Simulation summary

- Sc6IrTe2 (P31m), P_Te, 1 in every 12 substituted: DFT-PBEsol ΔE_sub -0.36 eV
- Ga2NAs (Pm), P_N (site 3 of 3), 1 in every 6 substituted: DFT-r2SCAN ΔE_sub -0.84 eV
- Nb3Si2 (1 0 0) (P4/mbm), slab thickness = 6.7 Å: DFT-r2SCAN mean nearest-neighbour distance 2.534 angstrom, separation of the film's two opposite outermost atomic planes 5.204 angstrom, shortest interatomic distance 2.446 angstrom
- MgScPd4Sn2 (R-3m): PET-OMat-S (machine-learned potential) wavenumber of the lowest-lying optical phonon at the Brillouin zone centre (negative if imaginary) 47.09 cm-1
- SnGe11 (C2), B substituting for Ge (site 4 of 6), 1 in 22: DFT-HSE06 (remark: doubtful: it includes the strain energy of another functional's geometry) ΔE_sub 1.63 eV
- MgRh4Zn2In (P4/mmm), Al substituting for Mg, 1 in 4: r2SCAN+SOC density of electronic states g(E) within roughly 0.4 eV on either side of the Fermi level 0.448 states/eV per atom
- tetragonal Rh2CoSb (1 0 0), slab thickness = 7.9 Å: PBEsol+DMFT largest long-lived d-shell local moment in the paramagnetic state 1.901 μ_B, largest unscreened (instantaneous) d-shell local moment 1.985 μ_B
- Ti6Co7 (R-3m): MEAM (force field) wavenumber of the lowest-lying optical phonon at the Brillouin zone centre (negative if imaginary) 102.4 cm-1
- Rb5AgSb2 (R-3m), V_Rb[0] (next to 8 Rb and 6 Sb), 32-atom supercell, referenced to the pure elements: MS1 (remark: doubtful: it includes the strain energy of another functional's geometry) formation energy E_f 0.68 eV
- InGaN2, (100) film, about 8 Å thick ({11-20} on the underlying hexagonal axes), with Y for the outermost In: DFT-PBEsol ionization potential (IP) 3.96 eV
- 4H-BaRuO3 (P63/mmc): DFT-r2SCAN E_form -2.06 eV per atom
- Ti3Mo13 (Amm2), vanadium incorporated on the molybdenum sublattice (site 6 of 7), 1 in every 26 substituted: DFT-PBEsol ΔE_sub -0.02 eV
- Fe2Pd8Al (C2/m), (100) surface, 6.6 Å film: GAM density of electronic states g(E) within roughly 0.2 eV on either side of the Fermi level 0.697 states/eV per atom, spin polarization ratio near the Fermi energy -48.94 %, largest single-site spin moment (m_max) 3.441 μ_B
- Cd4ZnSTe4 (R3m): Stillinger-Weber (force field) Hill shear modulus 22.47 GPa, Young's modulus (Voigt–Reuss–Hill average) 58.32 GPa, stiffness matrix element C11 81.99 GPa, stiffness matrix element C12 33.66 GPa, stiffness matrix element C13 29.84 GPa, stiffness matrix element C33 81.44 GPa
- PtGeS4 (P2/m): HSE06+D3 unit-cell edge length a 5.665 angstrom, lattice parameter b 3.463 angstrom, unit-cell parameter c 5.955 angstrom, ρ_calc 5.629 g/cm3, mean nearest-neighbour distance 2.361 angstrom, mean bond length at the Pt site for 6-fold coordination 2.361 angstrom
- Ce2In (11-20) (P63/mmc), slab thickness = 5.4 Å: DFT-PBEsol (remark: doubtful) density of electronic states g(E) within roughly 0.2 eV on either side of the Fermi level 2.904 states/eV per atom, spin polarization ratio near the Fermi energy 14.95 %
- ScZr3O (R-3m), W_Zr, 1 in every 21 substituted: DFT-r2SCAN unit-cell edge length a 6.385 angstrom, unit-cell parameter c 7.850 angstrom, mean dopant–neighbour distance over the 2 closest atoms 2.185 angstrom, change in cell volume per atom -1.359 %
- Mg3SeTe2 (Cc), (010) surface, 6.7 Å film: DFT-r2SCAN specific surface energy 0.46 J m⁻²
- MgCdZnS3 (0 1 0) (Imm2), slab thickness = 7.9 Å: LDA+U E_vac − E_CBM 4.19 eV
- CaPtCuGa2 (I-4m2): PET-OMAD-S (machine-learned potential) wavenumber of the lowest-lying optical phonon at the Brillouin zone centre (negative if imaginary) 56.96 cm-1
- rocksalt zirconium nitride, vanadium incorporated on the zirconium sublattice, 12.5% V substitution: WC density of electronic states g(E) within roughly 0.4 eV on either side of the Fermi level 0.336 states/eV per atom, spin polarization ratio near the Fermi energy -0.59 %, M_tot per cell 1.308 μ_B, largest single-site spin moment (m_max) 1.375 μ_B
- La2Pd3InSi4 (P-4m2), Ag_Pd (5-fold site), 1 in every 12 substituted: DFT-PBEsol density of electronic states g(E) within roughly 0.4 eV on either side of the Fermi level 0.331 states/eV per atom
- Ir2NiCu2Al5 (0 1 0) (Amm2), slab thickness = 6.3 Å: DFT-PBEsol density of electronic states g(E) within roughly 0.2 eV on either side of the Fermi level 0.301 states/eV per atom
- InGa3Al2As6 (P1), V_As[0] (site 6 of 6), 24-atom host supercell: vdW-DF2 (remark: doubtful) M_tot per cell 0.186 μ_B, largest single-site spin moment (m_max) 0.023 μ_B